## MnPt5P (P4/mmm)
PBEsol+DMFT results
largest persistent d-electron local moment in the paramagnet: 4.118 μB
largest unscreened (instantaneous) d-shell local moment: 4.202 μB

## Mo1 Se6 Te2 W3 (Imm2, #44), point defect V_{Se}× (next to 3 W), 24-atom supercell
PBEsol+DMFT results
largest persistent d-electron local moment in the paramagnet: 0.038 μB
largest unscreened (instantaneous) d-shell local moment: 1.757 μB

## C5 Si1 Ta5 Ti1 (Cm, #8)
PBEsol+DMFT results
largest persistent d-electron local moment in the paramagnet: 0.000 μB
largest unscreened (instantaneous) d-shell local moment: 1.517 μB

## Co4 Fe1 Ta1 (F-43m, #216), point defect Sc_{Ta}, 1 of 4 replaced
PBEsol+DMFT results
largest persistent d-electron local moment in the paramagnet: 2.521 μB
largest unscreened (instantaneous) d-shell local moment: 2.749 μB

## Cu2 Ni1 Pt1 (I-4m2, #119), point defect Co_{Cu} (site 1 of 2), dopant: Co, 25%
PBEsol+DMFT results
largest persistent d-electron local moment in the paramagnet: 1.404 μB
largest unscreened (instantaneous) d-shell local moment: 1.803 μB

## Br6 Mg2 Ni1 (C2/m, #12)
PBEsol+DMFT results
largest persistent d-electron local moment in the paramagnet: 1.881 μB
largest unscreened (instantaneous) d-shell local moment: 1.913 μB

## Co1 Fe1 Mn1 Ni1 (I-4m2, #119)
PBEsol+DMFT results
largest persistent d-electron local moment in the paramagnet: 1.956 μB
largest unscreened (instantaneous) d-shell local moment: 2.702 μB

## Al1 Co1 Ni1 Pt1(11-20) surface (R3m, #160), 5.4 Å thick
PBEsol+DMFT results
largest persistent d-electron local moment in the paramagnet: 1.302 μB
largest unscreened (instantaneous) d-shell local moment: 1.721 μB
quasiparticle mass renormalization: 3.113

## FeRh2Sn (I4/mmm), (100) surface, 8.2 Å film
PBEsol+DMFT results
largest persistent d-electron local moment in the paramagnet: 2.944 μB
largest unscreened (instantaneous) d-shell local moment: 3.043 μB

## CaLaFe2O6 (R32), neutral La-on-Ca antisite, 40-atom cell
PBEsol+DMFT results
largest persistent d-electron local moment in the paramagnet: 4.251 μB
largest unscreened (instantaneous) d-shell local moment: 4.341 μB

## Hf4NbC5 (C2/m), neutral C vacancy (site 1 of 3), 30-atom cell
PBEsol+DMFT results
largest persistent d-electron local moment in the paramagnet: 0.072 μB
largest unscreened (instantaneous) d-shell local moment: 1.649 μB

## Fe1 Hf3 Pt12 (P4/mmm, #123)
PBEsol+DMFT results
largest persistent d-electron local moment in the paramagnet: 3.132 μB
largest unscreened (instantaneous) d-shell local moment: 3.230 μB

## Au1 Ni2 Pt3(1 1 0) surface (P4/mmm, #123), 7.7 Å thick
PBEsol+DMFT results
largest persistent d-electron local moment in the paramagnet: 0.567 μB
largest unscreened (instantaneous) d-shell local moment: 1.078 μB
quasiparticle mass renormalization: 1.764

## Ag2 Co1 Cu1 (Pmm2, #25)
PBEsol+DMFT results
largest persistent d-electron local moment in the paramagnet: 1.713 μB
largest unscreened (instantaneous) d-shell local moment: 1.883 μB

## Co1 Ru2 Sc3 (Cmmm, #65)
PBEsol+DMFT results
largest persistent d-electron local moment in the paramagnet: 0.204 μB
largest unscreened (instantaneous) d-shell local moment: 1.414 μB
quasiparticle mass renormalization: 1.176

## Heusler MnFe2Si
PBEsol+DMFT results
largest persistent d-electron local moment in the paramagnet: 2.699 μB
largest unscreened (instantaneous) d-shell local moment: 3.037 μB

## Ta3Mn7FeAl (P3m1)
PBEsol+DMFT results
largest persistent d-electron local moment in the paramagnet: 0.810 μB
largest unscreened (instantaneous) d-shell local moment: 2.156 μB

## C1 Ga1 Mn1 Mo1 (P-3m1, #164), point defect Ge_{Ga}, 1 of 8 replaced
PBEsol+DMFT results
largest persistent d-electron local moment in the paramagnet: 1.658 μB
largest unscreened (instantaneous) d-shell local moment: 2.433 μB

## FeRh4AuGa2 (P4/mmm), neutral Ga vacancy (next to 4 Au and 8 Rh), 32-atom cell
PBEsol+DMFT results
largest persistent d-electron local moment in the paramagnet: 2.865 μB
largest unscreened (instantaneous) d-shell local moment: 3.031 μB

## N6 Ta1 Ti2 W3 (Pmm2, #25), point defect V_{N}× (next to 2 Ti and 4 W), 24-atom supercell
PBEsol+DMFT results
largest persistent d-electron local moment in the paramagnet: 0.051 μB
largest unscreened (instantaneous) d-shell local moment: 1.438 μB

## NiHfP2 (P4/nmm)
PBEsol+DMFT results
largest persistent d-electron local moment in the paramagnet: 0.037 μB
largest unscreened (instantaneous) d-shell local moment: 0.953 μB

## In1 Ru1 Sc1 (I4mm, #107)
PBEsol+DMFT results
largest persistent d-electron local moment in the paramagnet: 0.058 μB
largest unscreened (instantaneous) d-shell local moment: 1.472 μB

## In1 Mg2 Ru1 (P63/mmc, #194)
PBEsol+DMFT results
largest persistent d-electron local moment in the paramagnet: 0.085 μB
largest unscreened (instantaneous) d-shell local moment: 1.341 μB
quasiparticle mass renormalization: 1.131

## Co5 V1 (Cmmm, #65)
PBEsol+DMFT results
largest persistent d-electron local moment in the paramagnet: 0.424 μB
largest unscreened (instantaneous) d-shell local moment: 1.854 μB
quasiparticle mass renormalization: 1.684

## Al4 Co2 Ni1 Rh1 (R-3m, #166)
PBEsol+DMFT results
largest persistent d-electron local moment in the paramagnet: 0.354 μB
largest unscreened (instantaneous) d-shell local moment: 1.359 μB

## Ge2 Mn6 P1 (P-62m, #189), point defect Ga_{Ge}, 1 of 6 replaced
PBEsol+DMFT results
largest persistent d-electron local moment in the paramagnet: 2.620 μB
largest unscreened (instantaneous) d-shell local moment: 3.006 μB

## Cd1 Mn1 Ni6 (P4/mmm, #123)
PBEsol+DMFT results
largest persistent d-electron local moment in the paramagnet: 3.447 μB
largest unscreened (instantaneous) d-shell local moment: 3.630 μB

## La1 Ru4 Y1 (F-43m, #216), point defect Pt_{Ru}, 1 of 16 replaced
PBEsol+DMFT results
largest persistent d-electron local moment in the paramagnet: 0.201 μB
largest unscreened (instantaneous) d-shell local moment: 1.574 μB

## Al2 Co1 Fe1 (P4/mmm, #123), point defect Ge_{Al}, 1 of 16 replaced
PBEsol+DMFT results
largest persistent d-electron local moment in the paramagnet: 0.442 μB
largest unscreened (instantaneous) d-shell local moment: 1.672 μB

## ScTiCu4Al2 (I41/amd), (110) surface, 6.4 Å film
PBEsol+DMFT results
largest persistent d-electron local moment in the paramagnet: 0.372 μB
largest unscreened (instantaneous) d-shell local moment: 1.721 μB
quasiparticle mass renormalization: 1.149

## Cl2 I2 Mo1 O1 (P1, #1)
PBEsol+DMFT results
largest persistent d-electron local moment in the paramagnet: 0.082 μB
largest unscreened (instantaneous) d-shell local moment: 1.697 μB
quasiparticle mass renormalization: 1.076

## Co3 Si1, (100)-oriented slab, about 8 Å thick, with iron in place of the outermost cobalt
PBEsol+DMFT results
remark: doubtful: the cells may differ in a second way, such as a distortion that only some of them made, so their differences needn't come from the stated change
largest persistent d-electron local moment in the paramagnet: 2.207 μB